DFT results

formula	space group	method	result
Al₂TiV	P4/mmm	HSE06	energy of formation -0.38 eV/atom
Y3Sc2InN6	P2/m	r²SCAN+D3(BJ)	theoretical band gap 0.95 eV